## SrO2 (space group Pnma), -1.6% biaxial strain in the (001) plane
DFT-r2SCAN results
onset of strong absorption (10 per μm): 6.633 eV
reflectance at 589 nm: 6.918 %
refractive index at 589 nm: 1.714
extinction coefficient at 589 nm: 0.000
refractive index at 193 nm: 1.930
extinction coefficient at 193 nm: 0.145

## scandium mercury antimonide Sc2Hg3Sb4 (space group P-43m), +2.4% strain applied along the [110] axis
DFT-r2SCAN results
density: 6.776 g/cm³
mean distance to the nearest neighbour: 2.857 Å
shortest distance from Sc to its first shell of neighbours: 2.851 Å
longest distance from Sc to its first shell of neighbours: 2.874 Å
mean transverse strain: -0.920 %

## YPdGeSi (space group Cmcm)
DFT-r2SCAN results
longest distance from Si to its first shell of neighbours: 2.425 Å

## C7Cl5N (space group Pc)
G0W0+BSE results
binding energy of the lowest direct exciton: 1.608 eV
energy of the lowest bright exciton: 4.063 eV
refractive index at 589 nm with excitons: 1.845

## intermetallic Sc5Ag4Zn (space group P4/mmm)
MS-PBEl results
remark: doubtful: it includes the strain energy of another functional's geometry
formation energy: -0.38 eV per atom

## Sn4Te3SeH4I4 (space group R3m)
SCAN+rVV10 results
remark: doubtful: it includes the strain energy of another functional's geometry
formation energy: 0.04 eV per atom

## CoIn (space group C2/m)
AM05 results
density of states within about 0.2 eV of the Fermi level: 1.024 states/eV per atom
spin polarisation near the Fermi level: -56.58 %
largest spin moment on one atom: 1.267 μB

## PbSiGe6 (space group I-4)
TASK results
calculated band gap: 0.24 eV

## Al4SnGeTe2 (space group I-4)
r²SCAN+D3(BJ) results
calculated smallest direct gap: 1.257 eV

## rubidium palladium hydride Rb2PdH6 (space group Fm-3m)
PBEsol+DMFT results
largest lasting moment of a d shell in the paramagnet: 0.020 μB
largest instantaneous moment of a d shell: 0.834 μB

## niobium hemicarbide (space group P-3m1), biaxially strained by +2.25% in the (10-10) plane, cell otherwise fixed
MACE-MPA-0 (machine-learned potential) results
energy relative to the unstrained cell: 20.44 meV/atom
mean in-plane stress, positive in tension: 9.602 GPa

## intermetallic Hf2Ir5Mn (space group Amm2)
vdW-DF-cx results
remark: doubtful: it includes the strain energy of another functional's geometry
formation energy: -0.66 eV per atom

## intermetallic Mo4IrRhNi2 (space group P4/mmm)
PET-OMat-S (machine-learned potential) results
elastic constant C44: 149.3 GPa
Poisson's ratio (Hill average): 0.316
longitudinal speed of sound in a polycrystal: 5.794 km/s
transverse speed of sound in a polycrystal: 3.008 km/s
elastic Debye temperature: 415.7 K

## PuNTe (space group P4/nmm), +1% (001) biaxial strain
DFT-r2SCAN results
density of states within about 0.2 eV of the Fermi level: 0.568 states/eV per atom
spin polarisation near the Fermi level: 41.00 %
largest spin moment on one atom: 4.039 μB

## calcium cobalt vanadium oxide CaCo3V4O12 (space group Im-3)
DFT-PBEsol results
remark: doubtful
volume: 9.4 Å³ per atom

## CsCl-type burnt lime
DFT (LDA) results
hole mass (harmonic mean over directions): 0.716 m_e

## CdAlPTe (space group R3m)
DFT-HSE06 results
calculated smallest direct gap: 1.067 eV

## rutile tin(IV) oxide (space group P42/mnm), biaxially strained by +3% in the (100) plane, cell otherwise fixed
DFT-PBEsol results
remark: doubtful: the gap is so narrow that the bands may be inverted
mean electron effective mass: 0.13 electron masses
observed: unstrained SnO2 (P42/mnm): electron mass = 0.3 m_e (density-of-states)

## CaPdBN (space group P4/nmm), +3% (110) biaxial strain
DFT-r2SCAN results
calculated band gap: 0.00 eV

## cesium sodium arsenide CsNa2As (space group Fm-3m)
MACE-MPA-0 (machine-learned potential) results
volume: 28.7 Å³ per atom

## cesium thallium selenide CsTlSe (space group P4/nmm)
rMS-RPBEl results
hole mass (harmonic mean over directions): 1.672 m_e
median energy of the optical transitions: 3.850 eV

## In4Ga2P5As (space group P3m1), +4.5% uniaxial strain along [1-100], other dimensions held
TM results
remark: doubtful: the gap is so narrow that the bands may be crossed or inverted
calculated smallest direct gap: 0.097 eV

## calcium iron silicide CaFeSi2 (space group Cmcm)
PET-OMat-S (machine-learned potential) results
formation energy: -0.37 eV per atom

## SrCaZnP2 (space group Cmc21), -2% biaxial strain in the (001) plane
PBEsol0 results
calculated smallest direct gap: 2.409 eV